Boron at the silicon position adjacent to phosphorus at the silicon position in β-silicon nitride (P6₃/m) (charge 0, C1 symmetry, local vibrational mode: the 6th highest of 6, in a phonon gap) was studied in r²SCAN (remark: its lab check passed, but had no case like this; may lie within the host's longitudinal optical band), where its harmonic vibrational frequency equals 755 cm^-1 and its ω_harm (defect B: ¹¹B → ¹⁰B) equals 764 cm^-1.

Within GGA-PBEsol, the band of the bend of OH bonded to two Hf (the higher in wavenumber of 2 such; one mode per cell) at the reacting site before the step OH* + CF3COOH → O2CCF3* + H2O on hydroxylated m-HfO₂(1̄11) with 2.3 terminal and 2.3 bridging OH groups per nm² (1.3 nm² cell) (remark: such values missed their lab check in r2SCAN+rVV10) is found to have a harmonic frequency of 1147 cm^-1.